Simulation summary

| formula | case | theory | remark | quadrupole coupling C_Q of ⁷¹Ga [MHz] |
|---|---|---|---|---|
| amorphous InGaZnO4 of low density (4.75 g/cm³) | Ga atom (bonded to 4 O at 1.80 to 1.94 Å), defect-free, quenched sample 2 | LAK on r²SCAN geometries | such values missed their lab check; a learned potential made the glass | -19.3 |